Calculated properties

With DFT (r2SCAN), we obtain for Cu2AuAl in P4/nmm an E_form of -0.2 eV/atom. Calculations on U3Fe3Sb4 in I-43d with DFT-PBE yield a volume per atom of 20 Å3/atom. With r²SCAN+rVV10, we obtain for CsBF4 in I-42m a net magnetization of 0.0 μ_B/atom. Calculations on Li8Au2S5 in I4/m with DFT (r2SCAN) yield a net magnetization of 0.0 μ_B/atom. With DFT-PBEsol, we obtain for Cs2Cr3ThO12 in R32 a volume per atom of 20 Å3/atom. Calculations on NaB3P in P-3m1 with hybrid DFT (HSE06) yield a calculated energy gap of 3.3 eV. With DFT (r2SCAN), we obtain for tetragonal strontium hafnium oxide an E_form of -3.6 eV/atom. As measured, SrHfO3 (monoclinic) has a formation enthalpy of -1783.6 kJ/mol, or -3.6972 eV/atom (298 K). With DFT (r2SCAN), we obtain for Li2BeAlH6 in P-3 a crystal density of 0.99 g/cm³, an energy relative to competing phases of 147 meV atom⁻¹ and a cohesive energy of the solid of 2.58 eV/atom. With hybrid DFT (HSE06), we obtain for Hg5SCl4 in P-1 a calculated energy gap of 3.0 eV. Calculations on RbCuZrSe3 in Cmcm with r²SCAN+rVV10 yield a volume per atom of 25 Å3/atom. Calculations on Cs2Mn4S5 in C2/m with DFT-PBE yield a net magnetization of 0.0 μ_B/atom. With DFT (r2SCAN), we obtain for Be4Te3Se in P-4m2 a net magnetization of 0.0 μ_B/atom.